Simulation summary

formula	system	functional	remark	total ionisation cross section σ_ion for 70 eV electrons [Å²]	total ionisation cross section σ_ion for 100 eV electrons [Å²]	total ionisation cross section σ_ion for 200 eV electrons [Å²]	total ionisation cross section σ_ion for 500 eV electrons [Å²]	total ionisation cross section σ_ion for 1000 eV electrons [Å²]
gaseous NbH4	name: niobium tetrahydride	binary-encounter-Bethe (BEB) theory on G0W0 levels//ωB97X-D3(BJ)	not checked against measurements	7.59	7.15	5.44	3.11	1.86
gaseous Si(SiMe3)Cl2	name: dichloro(trimethylsilyl)silicon	binary-encounter-Bethe (BEB) theory on G0W0 levels//ωB97X-D3(BJ)	not checked against measurements	23.5	22.2	16.9	9.57	5.71